Calculated properties

Calculations on α-quartz GeO₂ in P3₂21 with DFT (PBE) yield a highest zone-centre vibration of the computed cell of 886.2 cm⁻¹. Calculations on ZnCd₃S₄ in P4̄3m with DFT (LDA) yield a highest zone-centre vibration of the computed cell of 324.8 cm⁻¹.